DFT results

Ag3In (100) (Pmmn), t_film = 4.7 Å by r2SCAN -> γ_surf 0.74 J/m²
Ca2PtAu (010) (Amm2), t_film = 3.9 Å by MVS -> electron work function 2.60 eV
Al2CS (I-42d) by WC -> calculated Eg 1.57 eV
Sc3Ag2Ga4 (C2/m), (110) surface, 11.8 Å film by HISS -> electronic density of states near the Fermi level (within about 0.2 eV) 0.264 states/eV per atom
FrRb2Ag3As2 (R-3m), Si_{As} defect, 1 in every 8 substituted by r2SCAN+D3(BJ) -> net spin magnetic moment per cell 1 μB, maximum site-projected spin moment 0.191 μB
At2Br (C2), sheet, 4 layers by rVV10 -> cleaving energy 0.32 J/m²
NbW3 (P42/mmc) by HSE12s -> electronic density of states near the Fermi level (within about 0.4 eV) 0.533 states/eV per atom
Mg3Se2Te (Cc), As_{Se} defect (site 1 of 2), 1 in every 16 substituted by vdW-DF-cx -> net spin magnetic moment per cell 1 μB, maximum site-projected spin moment 0.276 μB
rock-salt PbSe (Fm-3m), neutral Ar interstitial, 32-atom cell, Pb-rich by PBEsol (remark: doubtful) -> formation energy 3.08 eV
bismuth indate (R3c), Ti_{Bi} defect, 1 in every 8 substituted by r2SCAN -> net spin magnetic moment per cell 1 μB, maximum site-projected spin moment 0.758 μB
double perovskite strontium aluminum tantalate (Fm-3m) by evGW@r2SCAN -> calculated widest gap in the density of states around EF 6.134 eV, calculated energy gap between occupied and unoccupied states 6.134 eV
Pt2B (P63/mmc), In substituting for Pt, 1 in 16 by optPBE-vdW -> electronic density of states near the Fermi level (within about 0.4 eV) 0.409 states/eV per atom
Ca2Ir2O7 (I41/amd), S substituting for O (next to 2 Ir), 1 in 28 by HSE06 -> substitution energy E_sub 2.46 eV
Pt4CuSe8 (R-3m), P_{Se} defect (3-fold site), 1 in every 16 substituted by BLYP -> electronic density of states near the Fermi level (within about 0.4 eV) 0.274 states/eV per atom
RuIrCu2Al8 (P422), Ag_{Cu} defect (next to 8 Al and 2 Ru), 1 in every 8 substituted by r2SCAN+rVV10 -> substitution energy E_sub 1.14 eV
Fe2Co2Pd, (101) film, about 11 Å thick (on the ordered crystal's own axes) by N12 -> magnetic moment per atom 1.78 μB/atom
SrCa4Au2 (100) (P21/m), t_film = 7.6 Å by LDA (remark: doubtful: it includes the strain energy of another functional's geometry) -> γ_surf 0.65 J/m²
La2AsSe (P4/mmm) by r2SCAN -> unit-cell parameter a 4.352 Å, unit cell dimension c 6.136 Å
PtSbTe (001) (P213), t_film = 6.5 Å by r2SCAN+SOC (remark: doubtful: it includes the strain energy of another functional's geometry) -> γ_surf 0.49 J/m²
In4NP3 (Pmm2), neutral N vacancy, 32-atom cell by PBEsol (remark: doubtful) -> net spin magnetic moment per cell 0.483 μB, maximum site-projected spin moment 0.023 μB
Hf3TiN2 (Amm2), neutral Hf vacancy (site 1 of 2), 24-atom cell by LDA -> electronic density of states near the Fermi level (within about 0.4 eV) 0.570 states/eV per atom
SrMgH4 (Cmc21), (010) surface, 19.9 Å film by HSE06 -> ionisation energy 5.45 eV
Li14Cu2O9 (P-3) by PET-OMat-S (machine-learned potential) -> shear modulus (VRH average) 41.21 GPa, aggregate Young's modulus Y (VRH) 106.0 GPa, elastic stiffness c11 143.1 GPa, elastic stiffness c12 51.91 GPa, elastic stiffness c13 54.86 GPa, elastic stiffness c33 133.6 GPa
Sc5Pd4Si6 (Immm), Ag_{Pd} defect, 8.33% Ag-doped by HSE06 -> electronic density of states near the Fermi level (within about 0.4 eV) 0.217 states/eV per atom